Simulation summary

Sn3S2Se4, neutral Se(Sn) defect (next to 4 S and 2 Se) in a sheet, 27 atoms per supercell, pure elements as reference / LAK (remark: doubtful: it includes the strain energy of another functional's geometry) / energy of formation: 2.60 eV
MgScCu2Ga2 (space group P-3m1), Au(Cu) defect, 1-in-12 replacement / PBEsol / mean density of states in a window of roughly ±0.4 eV centred on EF: 0.418 states/eV per atom
Cs2MnCl4Br2 (space group I4/mmm) / WC / maximum atom-resolved spin moment: 2.820 μ_B
Ti2NbAl9(001) slab (space group Immm), d_slab = 17.2 Å / PBEsol / E_vac − EF: 4.45 eV
Rb2ReI6(111) slab (space group Fm-3m), d_slab = 6.5 Å / HSE12 (remark: not the ground state; doubtful: it includes the strain energy of another functional's geometry) / surface energy σ: 0.04 J m-2
LaYO3 (space group P6/mmm), (10-11) surface, 12.1 Å film / HSE06 / calculated smallest direct gap: 3.536 eV
Ca3Ni4Si4 (space group I-43m), neutral Si vacancy, 33-atom cell, from the pure elements / HSE06 (remark: doubtful: it includes the strain energy of another functional's geometry) / energy of formation: 1.14 eV
D019 Fe3Ga, Mn(Fe) defect, 1-in-18 replacement / r2SCAN (remark: doubtful: the cells may differ in a second way, such as a distortion that only some of them made, so their differences needn't come from the stated change) / substitutional energy: -0.09 eV
Hf3CP (space group Cmcm), B(C) defect, 1-in-6 replacement / HSE06 (remark: doubtful: it includes the strain energy of another functional's geometry) / substitutional energy: 0.94 eV
Zr2CrTiMn2 (space group Cmcm) / HISS (remark: doubtful: it relaxed to a cell whose proportions differ from the given one's by over 8%) / calculated energy gap: 0.00 eV
Ca4ZnAl (space group P4/mmm), neutral Al(Zn) defect, supercell of 24 atoms / r²SCAN+D3(BJ) / mean density of states in a window of roughly ±0.4 eV centred on EF: 0.647 states/eV per atom
Ti4RuAg(110) slab (space group P4/mmm), d_slab = 8.5 Å / HSEsol / calculated energy gap: 0.00 eV
Pt11Al5 (space group P2/m), neutral V(Al) defect (next to 2 Al and 10 Pt), supercell of 32 atoms / PBEsol / mean density of states in a window of roughly ±0.4 eV centred on EF: 0.460 states/eV per atom
Mg4IrPdIn2(11-20) slab (space group P-6m2), d_slab = 4.6 Å / HSE06 (remark: doubtful: it includes the strain energy of another functional's geometry) / surface energy σ: 0.89 J m-2
Ag3Cu7(110) slab (space group Pmmm), d_slab = 6.1 Å / HSE06 (remark: doubtful: it includes the strain energy of another functional's geometry) / surface energy σ: 1.16 J m-2
YRh2Sn (space group P6_3/mmc) / PBEsol / B0: 132 GPa
chromium selenide bromide (space group Pmmn) / r²SCAN+rVV10 / magnetic moment per atom: 1.00 μB/atom
Nb5W3(110) slab (space group P4/mmm), d_slab = 11.4 Å / rev-vdW-DF2 / E_vac − EF: 4.74 eV
ordered Ta0.5Nb1.5C(100) slab (space group Pmn2_1), d_slab = 9.2 Å / HSE06 / mean density of states in a window of roughly ±0.2 eV centred on EF: 0.378 states/eV per atom
Hf4CuZn3(110) slab (space group P4/mmm), d_slab = 4.6 Å / PBEsol / surface energy σ: 1.96 J m-2
Mg4YPt2(001) slab (space group P4_2/mnm), d_slab = 8.9 Å / HSE06 / calculated energy gap: 0.00 eV
Y4Sb3Te (space group Cmmm) / PBEsol / formation enthalpy: -1.28 eV/atom
MnAuCu6 (space group P-6m2), neutral Mn(Cu) defect (site 1 of 2), supercell of 24 atoms / HSE06 (remark: not the ground state) / mean density of states in a window of roughly ±0.4 eV centred on EF: 0.260 states/eV per atom / DOS spin polarization near EF: -1.46 % / net spin magnetic moment per cell: 18.5 μ_B / maximum atom-resolved spin moment: 4.415 μ_B
Fe4Pt2Pd3(100) slab (space group C2/m), d_slab = 4.0 Å / r2SCAN / E_vac − EF: 4.56 eV